InAlN2 [Pmc21] was studied in r²SCAN, where its rms atomic displacement of indium per Cartesian direction at 0 K equals 0.033 angstrom, its rms atomic displacement of aluminum per Cartesian direction at 0 K equals 0.043 angstrom and its rms atomic displacement of nitrogen per Cartesian direction at 0 K equals 0.050 angstrom. Within r²SCAN+rVV10, AgInSiSe4 [No. 82] is found to have an rms atomic displacement of silver per Cartesian direction at 0 K of 0.054 angstrom, an rms atomic displacement of indium per Cartesian direction at 0 K of 0.043 angstrom, an rms atomic displacement of silicon per Cartesian direction at 0 K of 0.050 angstrom and an rms atomic displacement of selenium per Cartesian direction at 0 K of 0.047 angstrom. MgCoP4O12 [No. 15] was studied in r²SCAN+U, where its rms atomic displacement of magnesium per Cartesian direction at 0 K equals 0.051 angstrom, its rms atomic displacement of cobalt per Cartesian direction at 0 K equals 0.041 angstrom, its rms atomic displacement of phosphorus per Cartesian direction at 0 K equals 0.040 angstrom and its rms atomic displacement of oxygen per Cartesian direction at 0 K equals 0.059 angstrom. Within r²SCAN+rVV10, Sr5SnSe6 [C2/m] is found to have an rms atomic displacement of strontium per Cartesian direction at 0 K of 0.043 angstrom, an rms atomic displacement of tin per Cartesian direction at 0 K of 0.047 angstrom and an rms atomic displacement of selenium per Cartesian direction at 0 K of 0.045 angstrom.